MnRu2O4 (I41md); r²SCAN+U (remark: the magnetic order is undecided); max. atomic moment 4.02 μB; magnetic polarization J 0.00 T
CoThP (No. 194), double counting: fixed, kelvin: 600; PBEsol+DMFT at 600 K with a fixed double counting, paramagnetic; PM-state E_gap (DMFT) 0.0 eV; DMFT mass enhancement 1/Z 1.2; γ_DMFT per f.u. 6.7 mJ/(mol K²); largest long-lived local moment of the paramagnet along a single axis from dynamical mean-field theory 0.1 μB; maximum DMFT instantaneous local moment √⟨m_z²⟩ 1.41 μB
PdNaCs7P (No. 63); r²SCAN; density 2.10 g cm⁻³; decomposition energy (negative if stable) 37 meV atom⁻¹; cohesive energy per atom 1.48 eV per atom
Au7BaAs (No. 59); r²SCAN; net magnetic moment μ 0.00 μB per atom
HgBF4 (No. 25); r²SCAN; formation enthalpy -2.50 eV per atom
Co2Mn2O8H3 (No. 1); r²SCAN+rVV10; formation enthalpy -1.54 eV per atom
Pt2SeS (No. 115); r²SCAN+rVV10; shear modulus 27.9 GPa; elastic modulus 78.3 GPa
Sn4Pd (No. 68); r²SCAN; shear modulus 26 GPa; elastic modulus 69 GPa
CsFe2O3F (P6322); r²SCAN; formation enthalpy -1.94 eV per atom
BaNaCsBr4 (No. 62); HSEsol; volume 43.6 Å3/atom
Mn4NI5 (No. 157); r²SCAN+U+rVV10; net magnetic moment μ 0.00 μB per atom
LiYS2 (Cmmm); HSE06; volume 20.5 Å3/atom
SnP2S6 (No. 146); PBE; net magnetic moment μ 0.00 μB per atom
W4UC4 (No. 87); PBE; net magnetic moment μ 0.12 μB per atom
Cu2CaSrO4 (No. 121); PBE; formation enthalpy -1.72 eV per atom
Sc2CF2 (No. 166); r²SCAN+rVV10; density 3.58 g cm⁻³; cohesive energy per atom 6.29 eV per atom
Ta2BiLuO8 (No. 5); HSE06; computed bandgap energy 4.54 eV
Fe3Cs7O8 (No. 1); r²SCAN+rVV10; max. atomic moment 3.55 μB; magnetic polarization J 0.14 T; magnetic energy difference ΔE = E_other − EFM (lowest-energy other order) -177 meV per magnetic atom
CoRbF4 (No. 14); r²SCAN+U; density 4.08 g cm⁻³; decomposition energy (negative if stable) -35 meV atom⁻¹
Cr2S3 (chromium(III) sulfide) (No. 146); r²SCAN; max. atomic moment 2.67 μB; magnetic polarization J 0.00 T; magnetic energy difference ΔE = E_other − EFM (lowest-energy other order) -82 meV per magnetic atom [experiment: Cr2S3 (hexagonal): ordered moment 2.1 μB (for Cr, neutron diffraction)]
Pt5Si2 (No. 87); r²SCAN; density 15.54 g cm⁻³; decomposition energy (negative if stable) -12 meV atom⁻¹; cohesive energy per atom 6.08 eV per atom; DOS at EF 0.28 per eV per atom
KScBr4 (P21/c); r²SCAN; computed bandgap energy 3.00 eV
Li2Ti3Ag5 (P4/nmm); r²SCAN; net magnetic moment μ 0.00 μB per atom
pentlandite nonacobalt octasulfide; PBE; formation enthalpy -0.48 eV per atom [experiment: formation enthalpy -192 kcal/mol, or -0.49 eV/atom (298 K)]
YNaRb2F6 (No. 225); PBE; shear modulus 18.4 GPa; elastic modulus 46 GPa
RhLi3O3 (No. 1); r²SCAN; volume 8.8 Å3/atom
MnTc2B3 (No. 63); r²SCAN; volume 9.5 Å3/atom
Zn2MgLi3As3 (No. 44); r²SCANh; volume 17.9 Å3/atom
Cd2(OH)4·3H2O (No. 5); r²SCAN+D3; computed bandgap energy 3.17 eV
HgAg2Pd3Te2 (No. 51); r²SCAN+rVV10; bulk modulus K 115 GPa
AuNaC2 (No. 123); r²SCAN; net magnetic moment μ 0.00 μB per atom
W2CeBaN6 (No. 38); HSE06; computed direct band gap 1.13 eV